Computed values

- Ta(NtBu)(NEt2)3 adsorbed on bare TiN(100), molecular adsorbate, areal density 0.56 nm⁻²: r²SCAN+rVV10 shortest bond from adsorbate C to surface Ti 2.74 angstrom, shortest bond from adsorbate N to surface Ti 2.28 angstrom, shortest bond from adsorbate Ta to surface N 2.39 angstrom, largest Ta-N bond length change, adsorbed minus free molecule 0.168 angstrom, largest C-N bond length change, adsorbed minus free molecule 0.032 angstrom, largest Δd(C-C) on adsorption 0.012 angstrom
- adsorbed SiClCH3 on Si/Ti-terminated Ti5Si3(0001): rev-vdW-DF2 (remark: the program warned about an electronic state; some starts fell apart, so it may be short-lived) shortest C–Ti bond length between adsorbate and surface 2.61 angstrom, shortest H–Ti bond length between adsorbate and surface 2.10 angstrom, shortest Si–Ti bond length between adsorbate and surface 2.43 angstrom, shortest Cl–Ti bond length between adsorbate and surface 2.44 angstrom, longest intra-adsorbate C-H bond length 1.13 angstrom, d(C–Si) in the adsorbate 1.92 angstrom
- C2H6 adsorbate on a clean TiSi2(001) substrate (C54 phase), molecular adsorbate, areal density 0.64 nm⁻²: r²SCAN+rVV10 (remark: the thin slab distorts; the surface is metastable, as it has a lower form) shortest bond from adsorbate C to surface Ti 2.74 angstrom, largest C-H bond length change, adsorbed minus free molecule 0.014 angstrom, largest Δd(C-C) on adsorption -0.002 angstrom
- CHCHCHCHCHCH adsorbate on γ-phase TiAl(110) with Al termination: rev-vdW-DF2 shortest C–Ti bond length between adsorbate and surface 2.16 angstrom, shortest C–Al bond length between adsorbate and surface 2.09 angstrom, shortest H–Ti bond length between adsorbate and surface 1.94 angstrom, longest C–C bond in the adsorbed species 1.56 angstrom, d(C–H) in the adsorbate 1.16 angstrom